At the revPBE+D3(BJ) level, the (010) surface of Li2GaAlO4 (C2/m) (4.3 Å film) shows an E_surf of 2.54 J/m2.
At the DFT-PBEsol level, the (11-20) face of InCuO2 (P3m1) (8.6 Å film) shows an E_surf of 0.59 J/m2.
At the DFT-PBE level, the (11-20) face of B2NP (R3m) (7.3 Å film) shows an E_surf of 0.50 J/m2.
Measurements on Co (phase not stated) find a mean surface energy of 1.95 J/m² (at melting point). According to PET-OMat-S (machine-learned potential), the (0001) surface of dhcp Co (P63/mmc) (4.0 Å film) has an E_surf of 2.07 J/m2.
At the MACE-MPA-0 (machine-learned potential) level, the (11-20) surface of Ti2C (R-3m) (6.2 Å film) shows an E_surf of 2.80 J/m2.
At the WC level, the (100) face of AlNi2Y2 (Immm) (8.3 Å film) (remark: doubtful: it includes the strain energy of another functional's geometry) shows an E_surf of 1.53 J/m2.
At the RPBE level, the (101) surface of L10 NiFe (P4/mmm) (10.1 Å film) (remark: doubtful: it includes the strain energy of another functional's geometry) shows an E_surf of 2.16 J/m2.
According to MEAM (force field), the (110) face of L10 NiPt (5.7 Å film) has an E_surf of 2.18 J/m2.
According to r²SCAN+D3(BJ), the (10-10) face of Zn3Si2GeN6 (P31m) (4.7 Å film) (remark: doubtful: it includes the strain energy of another functional's geometry) has an E_surf of 1.78 J/m2.
According to LAK, the (101) surface of NaMgAs (P4/nmm) (11.2 Å film) (remark: doubtful: it includes the strain energy of another functional's geometry) has an E_surf of 0.83 J/m2.
At the DFT (LDA) level, the (010) face of ordered Sb2Te1.5Se1.5 (Cm) (8.3 Å film) shows an E_surf of 0.45 J/m2.
At the MACE-MPA-0 (machine-learned potential) level, the (10-10) face of ZnCu (R-3m) (5.3 Å film) shows an E_surf of 1.01 J/m2.